First-principles data

| Formula | Case | Functional | Remark | log10 of the ratio of the uptake rate on W(110) to that on SiO2 at 150 °C | log10 of the ratio of the uptake rate on W(110) to that on SiO2 at 250 °C | log10 of the ratio of the uptake rate on W(110) to that on SiO2 at 350 °C |
|---|---|---|---|---|---|---|
| bare W(110) vs. a-SiO2 (4.1 OH/nm²) | initial uptake of bis(diethylamino)silane after the inhibitor aniline (100 Pa; a layer with a one-molecule gap in each cell wherever it stays), precursor at 10 Pa | transition-state theory on optB88-vdW//r2SCAN+rVV10 (no better than guessing on published processes) | r2SCAN+rVV10 missed its lab check on sticking probabilities; first steps on ideal surfaces, not a film's selectivity; one patch of a glass that a learned potential made; the reference surface relaxed to a lower form; the slab has a lower form; this approach missed its lab check on selectivity; uptake on W(110) may be too high | 0.0 | 0.0 | 0.3 |